Task: estimate the DFT (PBE) result for PrNiGe (Pnma).
Answer: K_0 76 GPa

Q: What does r2SCAN meta-GGA give for MnHf (Pm-3m)?
A: The largest atomic magnetic moment is 3.29 μ_B, the μ_0M is 0.78 T, the magnitude of the spin polarization at the Fermi level is 59 % and the lowest energy among non-FM spin configurations, referenced to FM is 4 meV per magnetic atom.

Task: estimate the r2SCAN meta-GGA result for Na3Mn2O4 (C2).
Answer: formation energy per atom -1.76 eV atom⁻¹

Task: estimate the r2SCAN+U+rVV10 result for Mn2O(SO4) (I41/amd).
Answer: density 3.78 g/cc and decomposition energy ΔE_d (compound minus competing phases) 61 meV/atom

Q: What does r2SCAN+rVV10 give for Cu2S5 (P2_1)?
A: The formation energy per atom is -0.08 eV atom⁻¹.

Q: What does HSE06 hybrid DFT give for LiSbSeS (Cc)?
A: The calculated E_g is 0.98 eV.

In experiments on Cr2O3 (eskolaite, R-3c), the band gap is 3.5 eV.
Task: estimate the r2SCAN+U result for Cr2O3 (Pccn).
Answer: calculated E_g 2.74 eV

Q: What does r2SCAN+rVV10 give for Ca2Mg(PO4)2·2H2O (P-1)?
A: The net magnetization is 0.00 μB per atom.

Task: estimate the r2SCAN meta-GGA result for LuMgIn (P-62m).
Answer: net magnetization 0.00 μB per atom

Q: What does DFT (PBE) give for Y2RuIrGa2 (Pmc21)?
A: The elastic shear modulus is 23.1 GPa and the E-modulus is 65 GPa.

Q: What does r2SCAN meta-GGA give for CaPb2TeO6 (R-3)?
A: The ion-clamped dielectric constant (r²SCAN) is 4.84.

Q: What does HSE06 hybrid DFT give for NaLiCO3 (P-6)?
A: The calculated E_g is 6.47 eV.

In the lab, CsTbCdTe3 (Cmcm) shows a density of 5.883 g/cm³ (orthorhombic, calculated from X-ray cell).
Q: What does r2SCAN meta-GGA give for CsTbCdTe3 (Cmcm)?
A: The density is 5.66 g/cc and the decomposition energy ΔE_d (compound minus competing phases) is -18 meV/atom.

Q: What does r2SCAN meta-GGA give for Tl7Sb6S13 (R-3)?
A: The net magnetization is 0.00 μB per atom.

Task: estimate the r2SCAN meta-GGA result for FeLi3N2 (Cm).
Answer: average volume per atom 9.1 Å3/atom

Q: What does r2SCAN meta-GGA give for Cs2GdInO4 (P21) (remark: the magnetic order is undecided)?
A: The largest atomic magnetic moment is 6.80 μ_B, the μ_0M is 0.45 T and the lowest energy among non-FM spin configurations, referenced to FM is 0.0 meV per magnetic atom.